## the gas-phase dissociative ionization e⁻ + TiCl3(NMe2) → TiCl3⁺ + NMe2 + 2 e⁻
r²SCAN-D4//ωB97X-D3(BJ) results
remark: not checked against measurements
thermodynamic energy threshold E_thr at 0 K: 11.85 eV